Calculated properties

r²SCAN on r²SCAN+rVV10 geometries run on hydroxylated monoclinic HfO2(001), with 7.6 bridging OH per nm², O atom (bonded to Ru, and to Hf of the surface) of intact adsorbed RuO4, coverage 0.95 per nm² finished: ground-state Bader charge of O = -0.70 e